Relaxed structures from a DFT study of a C vacancy near the interface of Al2O3 on 4H-SiC(0001)

They can include metastable forms and reference structures, such as a clean host or a free molecule. Learned potentials proposed many of the starting structures, and made any amorphous part.

A periodic cell (Al50C74H4O81Si75, charge -2), relaxed in HSE06:
284
Lattice="11.0974 0 0 -0.4268 11.0892 0 0.2194 0.2714 24.2736" pbc="T T T"
C 8.154 0.798 0.124
C 10.301 3.08 0.218
C 7.288 3.748 0.221
C 4.256 4.444 0.191
C 6.458 6.659 0.234
C 0.413 8.211 0.199
C 8.655 8.916 0.248
C 5.566 9.633 0.177
C 0.034 0.096 0.284
C 5.151 1.524 0.325
C 3.408 7.521 0.274
C 2.566 10.485 0.269
C 2.191 2.344 0.381
C 1.265 5.24 0.366
C 9.432 5.98 0.423
Si 6.461 0.27 0.817
Si 8.582 2.522 0.804
Si 4.71 6.199 0.791
Si 6.871 8.406 0.803
Si 0.435 1.843 0.894
Si 5.581 3.276 0.866
Si 7.705 5.452 0.919
Si 1.68 7.02 0.87
Si 3.902 9.216 0.904
Si 0.849 9.905 0.883
Si 8.98 10.683 0.864
Si 3.467 1.078 0.996
Si 2.608 4.065 1.022
Si 9.888 7.704 0.988
Si 10.68 4.74 1.054
C 6.449 0.305 2.728
C 8.576 2.525 2.727
C 4.702 6.237 2.721
C 6.883 8.446 2.713
C 3.451 1.071 2.832
C 0.468 1.811 2.778
C 5.576 3.281 2.763
C 7.703 5.476 2.794
C 1.72 6.982 2.761
C 9.853 7.715 2.827
C 3.878 9.219 2.762
C 0.89 9.937 2.758
C 9.003 10.671 2.754
C 2.589 4.045 2.863
C 10.689 4.737 2.871
Si 1.734 0.565 3.426
Si 9.848 1.306 3.404
Si 6.867 2.037 3.379
Si 8.97 4.24 3.442
Si 5.984 5.011 3.411
Si 0.027 6.479 3.447
Si 8.137 7.211 3.416
Si 5.162 7.96 3.373
Si 2.171 8.712 3.397
Si 10.285 9.441 3.424
Si 7.298 10.167 3.387
Si 4.323 10.921 3.424
Si 3.882 2.807 3.457
Si 0.883 3.519 3.475
Si 3.002 5.789 3.455
C 2.191 8.738 5.243
C 1.744 0.571 5.298
C 9.853 1.301 5.295
C 6.858 2.043 5.279
C 3.868 2.81 5.333
C 0.884 3.516 5.341
C 8.974 4.245 5.319
C 5.976 5.02 5.302
C 0 6.457 5.279
C 8.132 7.216 5.292
C 5.159 7.966 5.275
C 10.297 9.432 5.3
C 7.3 10.168 5.279
C 4.316 10.928 5.302
C 2.977 5.799 5.354
Si 6.451 0.313 5.921
Si 3.45 1.068 5.935
Si 0.469 1.784 5.947
Si 8.562 2.522 5.935
Si 5.584 3.29 5.934
Si 7.698 5.496 5.933
Si 9.857 7.692 5.94
Si 6.867 8.444 5.93
Si 3.884 9.196 5.935
Si 0.92 9.919 5.942
Si 9.015 10.652 5.922
Si 2.576 4.061 5.972
Si 10.692 4.747 5.956
Si 4.693 6.264 5.96
Si 1.643 7.079 6.001
C 6.467 0.312 7.8
C 3.467 1.076 7.811
C 0.485 1.742 7.824
C 8.558 2.498 7.816
C 5.59 3.293 7.817
C 2.567 4.07 7.849
C 10.659 4.668 7.826
C 7.705 5.487 7.808
C 4.683 6.272 7.842
C 9.935 7.645 7.782
C 6.903 8.436 7.813
C 3.954 9.234 7.824
C 0.979 9.841 7.791
C 9.035 10.633 7.797
Si 0.921 7.752 8.249
Si 8.163 0.768 8.43
Si 5.181 1.552 8.419
Si 2.182 2.307 8.445
Si 10.276 2.964 8.429
Si 9.442 5.973 8.424
Si 8.665 8.877 8.416
Si 2.628 10.415 8.432
Si -0.315 11.045 8.411
Si 7.305 3.777 8.451
Si 4.288 4.537 8.451
Si 1.213 5.317 8.531
Si 6.431 6.721 8.457
Si 3.368 7.559 8.534
Si 5.634 9.676 8.46
C 8.147 0.761 10.33
C 5.195 1.544 10.295
C 10.286 2.952 10.314
C 4.334 4.485 10.348
C 9.478 5.968 10.306
C 6.489 6.693 10.343
C 0.561 8.089 10.31
C 8.617 8.905 10.297
C 10.764 11.069 10.298
C 2.212 2.26 10.356
C 7.338 3.784 10.371
C 1.332 5.155 10.45
C 5.623 9.656 10.38
C 2.645 10.406 10.351
C 3.514 7.44 10.453
Si 3.501 1.046 10.941
Si 0.49 1.717 10.877
Si 8.575 2.483 10.88
Si 5.633 3.263 10.906
Si 9.934 7.69 10.904
Si 0.944 9.804 10.896
Si 9.036 10.621 10.873
Si 6.433 0.296 10.973
Si 2.63 3.976 10.957
Si 10.699 4.692 10.954
Si 7.812 5.534 11.021
Si 4.8 6.211 10.976
Si 1.786 6.887 10.991
Si 6.917 8.41 10.982
Si 3.916 9.162 10.98
H 0.504 1.666 12.357
O 10.542 4.617 12.536
H 4.812 6.114 12.47
O 9.102 10.705 12.517
O 6.217 0.408 12.622
O 3.649 1.161 12.628
O 8.456 2.415 12.555
O 5.637 3.183 12.588
O 2.811 3.989 12.647
O 9.781 7.872 12.582
O 6.952 8.286 12.586
O 3.789 9.301 12.639
O 0.913 9.643 12.573
O 8.003 5.696 12.661
O 1.879 6.826 12.679
Al 4.059 2.916 13.53
Al 8.155 7.403 13.514
Al 4.261 10.877 13.475
Al 2.046 8.481 13.649
Al 10.197 9.406 13.629
Al 9.581 1.002 13.723
Al 6.916 2.292 13.695
Al 9.347 4.032 13.653
Al 2.578 5.426 13.908
O 10.333 2.569 14.144
O 10.481 11.079 14.401
O 7.98 0.993 14.599
O 5.125 1.916 14.623
O 7.734 3.725 14.584
O 8.744 8.872 14.599
O 2.726 10.14 14.617
O 3.956 4.389 14.732
O 2.918 7.086 14.746
O 0.508 8.772 14.766
O 2.007 1.625 14.926
Al 1.084 11.001 14.864
Al 0.711 2.775 15.05
O 1.29 4.524 14.956
O 9.779 5.15 15.065
O 7.667 6.798 15.229
O 5.15 10.475 15.155
Al 7.977 5.11 15.695
Al 6.691 11.178 15.78
Al 0.16 5.46 15.96
Al 3.814 9.609 16.059
Al 4.734 1.353 16.234
Al 8.171 8.364 16.191
Al 4.437 4.378 16.415
Al 2.844 7.154 16.488
O 10.956 2.388 16.645
O 0.972 6.876 16.606
Al 0.379 8.607 16.578
O 0.573 10.642 16.627
O 6.215 4.364 16.768
O 4.528 8.008 16.839
O 6.395 1.375 16.891
O 2.307 8.868 16.865
O 7.377 10.003 16.889
O 3.471 11.106 17.045
O 4.044 2.755 17.131
O 9.713 8.448 17.15
O 8.872 5.054 17.319
O 3.251 5.524 17.275
Al 0.229 0.925 17.539
O 0.342 4.702 17.634
Al 6.839 2.941 17.69
Al 10.03 3.566 17.744
O 7.289 7.444 17.707
Al 1.914 10.425 17.859
O 8.52 2.623 18.08
Al 5.632 7.784 18.206
O 1.83 1.083 18.374
Al 1.872 5.163 18.412
Al 8.627 6.464 18.352
O 9.649 11.238 18.533
Al 3.263 2.096 18.567
O 0.578 9.053 18.64
Al 7.135 10.31 18.672
O 5.552 9.484 18.892
Al 9.899 9.044 18.97
O 2.363 3.543 19.197
O 10.606 2.641 19.251
Al 9.14 1.464 19.392
O 6.154 3.461 19.365
O 9.808 7.223 19.415
O 2.693 9.995 19.358
O 7.371 0.806 19.538
O 4.59 1.189 19.488
O 5.356 6.464 19.522
O 8.197 9.3 19.609
O 1.69 6.426 19.685
Al 4.307 10.468 19.671
O 8.119 5.511 19.766
Al 1.78 8.417 19.844
Al 6.464 5.118 19.952
Al 0.993 2.843 20.116
Al 5.893 2.063 20.467
O 3.376 8.124 20.61
Al 9.415 6.288 20.925
O 1.502 1.376 21.046
O 10.205 9.701 20.962
Al 4.423 6.893 21.074
O 9.598 1.156 21.197
O 0.671 4.183 21.198
Al 1.495 5.813 21.432
Al 8.511 9.193 21.413
O 4.506 10.322 21.435
Al 11.135 0.269 21.496
O 1.365 9.079 21.526
O 4.401 2.565 21.615
O 3.415 5.474 21.61
O 11.009 6.847 21.727
O 8.271 7.402 21.711
O 7.19 2.343 21.79
O 6.439 5.152 21.786
O 5.728 7.88 21.855
O 9.235 4.697 22.014
Al 3.021 9.336 22.046
O 7.256 10.363 21.96
Al 2.962 1.455 22.142
Al 8.245 0.945 22.388
Al 7.645 3.961 22.534
Al -0.02 8.53 22.534
Al 5.744 9.598 22.496
Al 3.923 4.074 22.643
Al 6.878 6.79 22.585
Al 10.829 4.222 22.745
O 2.746 10.972 23.035
O 0.364 0.37 23.143
O 3.532 8.058 23.13
O 9.342 9.155 23.121
O 2.593 2.827 23.196
O 1.217 5.27 23.223
H 5.348 1.793 23.505
H 9.693 6.294 23.609

A periodic cell (Al50C74H4O81Si75, charge -3, net moment 1 μB), relaxed in HSE06:
284
Lattice="11.0974 0 0 -0.4268 11.0892 0 0.2194 0.2714 24.2736" pbc="T T T"
C 8.158 0.789 0.114
C 0.095 0.094 0.249
C 10.304 3.07 0.221
C 7.288 3.738 0.228
C 4.252 4.437 0.185
C 6.471 6.655 0.248
C 0.421 8.194 0.203
C 8.674 8.92 0.248
C 5.575 9.616 0.207
C 5.155 1.505 0.314
C 2.215 2.308 0.338
C 3.424 7.501 0.276
C 1.268 5.22 0.377
C 9.437 5.968 0.433
C 2.583 10.412 0.385
Si 6.464 0.258 0.814
Si 8.582 2.514 0.798
Si 5.573 3.262 0.848
Si 4.718 6.179 0.789
Si 6.883 8.399 0.811
Si 9.005 10.685 0.823
Si 0.456 1.846 0.885
Si 7.707 5.439 0.924
Si 1.694 7 0.867
Si 3.919 9.181 0.949
Si 0.866 9.87 0.922
Si 3.482 1.046 0.996
Si 2.619 4.038 0.999
Si 9.897 7.694 0.987
Si 10.685 4.727 1.062
C 6.455 0.296 2.729
C 8.581 2.514 2.727
C 4.712 6.224 2.728
C 6.897 8.435 2.723
C 9.023 10.67 2.731
C 3.46 1.059 2.84
C 0.479 1.801 2.773
C 5.578 3.267 2.759
C 7.708 5.463 2.802
C 1.729 6.969 2.764
C 9.858 7.704 2.83
C 3.893 9.192 2.8
C 0.882 9.92 2.787
C 2.594 4.024 2.852
C 10.694 4.725 2.879
Si 1.743 0.553 3.428
Si 9.857 1.299 3.396
Si 6.871 2.028 3.375
Si 8.975 4.228 3.444
Si 5.989 4.995 3.41
Si 3.011 5.771 3.448
Si 0.034 6.468 3.448
Si 8.145 7.197 3.42
Si 5.176 7.942 3.388
Si 2.178 8.695 3.41
Si 10.284 9.43 3.431
Si 7.311 10.162 3.376
Si 4.33 10.907 3.429
Si 3.888 2.792 3.455
Si 0.893 3.509 3.472
C 1.748 0.561 5.302
C 9.859 1.292 5.293
C 6.863 2.034 5.279
C 3.873 2.801 5.335
C 0.89 3.506 5.341
C 8.979 4.235 5.323
C 5.982 5.007 5.305
C 0.005 6.448 5.282
C 8.138 7.203 5.298
C 5.169 7.951 5.289
C 2.195 8.725 5.256
C 10.296 9.421 5.307
C 7.309 10.16 5.275
C 4.322 10.917 5.309
C 2.983 5.786 5.353
Si 6.458 0.304 5.92
Si 3.455 1.059 5.936
Si 0.474 1.775 5.947
Si 8.566 2.512 5.935
Si 5.588 3.28 5.936
Si 7.702 5.484 5.937
Si 9.861 7.681 5.944
Si 6.875 8.435 5.932
Si 3.891 9.184 5.939
Si 0.922 9.909 5.945
Si 9.02 10.645 5.923
Si 2.582 4.051 5.973
Si 10.697 4.737 5.956
Si 4.698 6.25 5.963
Si 1.649 7.065 6.005
C 6.472 0.304 7.8
C 3.471 1.067 7.812
C 0.487 1.734 7.824
C 8.56 2.49 7.819
C 5.593 3.284 7.82
C 10.663 4.66 7.828
C 7.707 5.477 7.813
C 4.686 6.261 7.847
C 9.938 7.635 7.786
C 6.908 8.43 7.816
C 3.959 9.224 7.827
C 0.981 9.833 7.793
C 9.038 10.626 7.799
C 2.569 4.061 7.852
Si 0.926 7.739 8.255
Si 8.167 0.76 8.432
Si 5.184 1.543 8.419
Si 2.184 2.298 8.445
Si 10.279 2.956 8.43
Si 9.444 5.963 8.428
Si 8.67 8.87 8.419
Si 2.63 10.405 8.431
Si -0.311 11.037 8.413
Si 7.305 3.767 8.458
Si 4.291 4.527 8.457
Si 1.215 5.307 8.538
Si 6.433 6.714 8.46
Si 3.373 7.55 8.54
Si 5.639 9.669 8.463
C 8.151 0.754 10.329
C 5.195 1.536 10.293
C 10.288 2.945 10.313
C 9.478 5.959 10.309
C 6.489 6.689 10.344
C 0.563 8.078 10.309
C 8.621 8.899 10.299
C 2.646 10.395 10.345
C 10.767 11.062 10.3
C 2.213 2.252 10.353
C 7.336 3.775 10.382
C 4.334 4.477 10.354
C 5.628 9.653 10.381
C 1.33 5.147 10.457
C 3.517 7.435 10.458
Si 3.501 1.033 10.934
Si 0.492 1.71 10.878
Si 8.579 2.475 10.883
Si 5.627 3.252 10.922
Si 9.936 7.682 10.909
Si 0.948 9.794 10.896
Si 9.039 10.614 10.88
Si 6.436 0.295 10.973
Si 2.629 3.967 10.962
Si 10.696 4.683 10.962
Si 7.81 5.531 11.028
Si 4.802 6.204 10.98
Si 1.788 6.88 10.998
Si 6.92 8.407 10.984
Si 3.92 9.159 10.986
H 0.504 1.666 12.357
O 10.524 4.604 12.542
H 4.818 6.106 12.473
O 9.107 10.699 12.521
O 6.228 0.429 12.621
O 3.638 1.142 12.611
O 8.466 2.396 12.553
O 5.616 3.159 12.603
O 2.802 3.978 12.648
O 9.786 7.864 12.583
O 6.956 8.29 12.586
O 3.801 9.307 12.637
O 0.919 9.631 12.568
O 7.992 5.707 12.661
O 1.883 6.822 12.683
Al 4.014 2.872 13.546
Al 8.152 7.406 13.525
Al 4.274 10.884 13.5
Al 10.215 9.393 13.642
Al 9.587 0.991 13.736
Al 6.918 2.26 13.677
Al 9.344 4.02 13.679
Al 2.051 8.483 13.66
Al 2.583 5.423 13.915
O 10.335 2.561 14.165
O 10.508 11.078 14.389
O 7.977 0.978 14.594
O 5.06 1.833 14.617
O 7.723 3.712 14.564
O 8.756 8.864 14.6
O 2.73 10.148 14.603
O 3.935 4.359 14.742
O 2.937 7.084 14.744
O 0.513 8.75 14.764
O 2.036 1.664 14.875
O 1.277 4.549 14.941
Al 1.114 11.034 14.853
Al 0.724 2.796 15.055
O 9.758 5.141 15.084
O 5.193 10.377 15.103
O 7.652 6.802 15.228
Al 7.908 5.102 15.702
Al 6.665 11.169 15.772
Al 0.151 5.489 15.947
Al 3.848 9.599 16.045
Al 8.167 8.373 16.2
Al 4.687 1.41 16.278
Al 4.419 4.391 16.428
Al 2.859 7.165 16.49
O 0.988 6.888 16.605
Al 0.401 8.626 16.589
O 0.615 10.664 16.605
O 11.029 2.407 16.659
O 6.211 4.365 16.683
O 6.363 1.383 16.843
O 2.324 8.877 16.842
O 4.537 8.001 16.857
O 7.38 10.005 16.878
O 3.5 11.098 16.998
O 9.724 8.469 17.141
O 4.025 2.794 17.195
O 8.806 5.056 17.325
O 3.237 5.537 17.273
Al 0.294 0.936 17.541
Al 6.865 2.94 17.623
O 0.297 4.745 17.61
Al 9.996 3.589 17.691
O 7.278 7.464 17.72
Al 1.969 10.456 17.838
O 8.542 2.55 17.875
Al 5.618 7.805 18.251
O 1.893 1.101 18.351
Al 1.827 5.212 18.398
Al 8.604 6.467 18.366
O 0.598 9.064 18.62
O 9.742 11.278 18.568
Al 3.259 2.165 18.691
Al 7.129 10.3 18.663
O 5.542 9.512 18.92
Al 9.921 9.032 18.963
O 2.266 3.595 19.193
Al 9.115 1.48 19.317
O 10.457 2.781 19.263
O 6.288 3.507 19.264
O 2.738 10.006 19.324
O 7.437 0.794 19.445
O 9.817 7.219 19.406
O 4.649 1.266 19.508
O 5.348 6.472 19.551
O 8.218 9.304 19.591
O 1.676 6.477 19.668
Al 4.318 10.544 19.745
O 8.112 5.548 19.791
Al 1.822 8.442 19.822
Al 6.455 5.126 19.987
Al 0.86 2.947 20.099
Al 5.838 2.268 20.488
O 3.408 8.158 20.599
O 1.123 1.439 20.945
Al 9.411 6.292 20.929
O 10.199 9.676 20.969
Al 4.417 6.922 21.117
O 9.48 1.138 21.192
O 0.62 4.276 21.192
Al 10.969 0.274 21.43
O 4.709 3.183 21.422
Al 1.484 5.87 21.435
Al 8.494 9.201 21.398
O 1.375 9.023 21.517
O 4.522 10.309 21.485
O 3.332 5.589 21.673
O 8.309 7.435 21.741
O 7.2 2.365 21.778
O 6.509 5.227 21.811
O 10.989 6.851 21.75
O 5.756 7.884 21.868
O 9.219 4.714 22.039
O 7.235 10.345 21.971
Al 3.027 9.346 22.056
Al 2.328 1.106 22.295
Al 8.159 0.949 22.369
Al 7.622 3.974 22.536
Al -0.016 8.523 22.52
Al 5.73 9.58 22.526
Al 3.892 4.111 22.593
Al 6.912 6.812 22.597
Al 10.811 4.253 22.75
O 0.583 0.482 23.07
O 2.644 2.71 23.13
O 3.576 8.059 23.135
O 9.372 9.229 23.124
O 1.203 5.259 23.241
O 2.714 10.803 23.182
H 5.29 1.775 23.494
H 9.696 6.284 23.619
